First-principles data

formula	system	theory	remark	unsigned ¹¹⁵In QCC (C_Q), avg. of 7 In sites [MHz]	minimum magnitude of the ¹¹⁵In quadrupolar coupling constant C_Q over 7 In sites [MHz]	largest absolute ¹¹⁵In quadrupole coupling constant C_Q among 7 sites where the atom is In [MHz]	1σ variation over 7 In sites in the unsigned ¹¹⁵In NMR quadrupolar coupling C_Q [MHz]
reduced-density amorphous InGaZnO4 (ρ = 5.24 g cm⁻³)	metal atom (of those within 4 Å) whose 1s level changes most at interstitial H (charge +1)	DFT-r2SCAN	such values missed their lab check, which had only other elements; a learned potential made the glass; most sites include a lasting rearrangement of the glass	246	147	358	61